First-principles data

crystal, case, method, remark, E_max(proposed path) − E(adsorbed reactant) [eV]
dissociation of adsorbed MoOF₃ into adsorbed MoOF₂ and F on Mo(111), -, RPBE//rev-vdW-DF2, no saddle was found on the path; the top lies below the separated reactants or products, -0.02
reaction Ru(PhEt)(chd)* → Ru(PhEt)* + chd* on Ru(0001) precovered with 5.0 H per nm², "1.59 nm² cell, PhEt: ethylbenzene, chd: 1,3-cyclohexadiene", RPBE//rev-vdW-DF2, "the search may have missed a lower arrangement of the layer; no saddle, and the path may rise further; the reactant is unbound in this method, so this means little", 3.64